YLaP2 (P4/mmm, no. 123), neutral La vacancy (V_{La}), supercell of 32 atoms; DFT-HSE06; density of states within about 0.4 eV of the Fermi energy: 0.265 states/eV per atom
Cd7HgS6Se2 (P3m1); B3PW91; theoretical largest E_g near the Fermi energy: 1.521 eV; theoretical energy gap between occupied and unoccupied states: 1.521 eV
ZnHf2C (R-3m, no. 166), neutral C vacancy (V_{C}), 28-atom host supercell, chemical potentials taken from the elemental phases; DFT-HSE06 (remark: doubtful: it includes the strain energy of another functional's geometry); energy of formation: 3.1 eV
(11-20)-oriented HgK4P2 surface (R-3m, no. 166), 8.4-Å-thick slab; WC; IP: 2.1 eV